| formula | symmetry | method | formation energy [eV/atom] |
|---|---|---|---|
| Cs2 S2 | Immm, No. 71 | r2SCAN+rVV10 | -1.15 |